DFT results

We ran HSEsol on GaAl4PAs4 (R3m) (+1% biaxial strain in the (0001) plane) and found that its computed band gap is 1.9 eV.
We ran PBE on Mn3SnN (R-3m, #166) (+1.5% biaxial strain in the (0001) plane, other dimensions held) and found that its mean distance to the nearest neighbour is 2.175 Å, its shortest distance from Sn to its first shell of neighbours is 2.823 Å and its longest distance from Sn to its first shell of neighbours is 2.869 Å.
We ran PBEsol on Pb6S3Se2Te (P4/mmm, #123) (at 0.5 GPa) and found that its computed band gap is 0.0 eV.
We ran MACE-MPA-0+D3(BJ) (machine-learned potential) on Hf4S7Se (P3m1) and found that its formation energy is -1.7 eV/atom.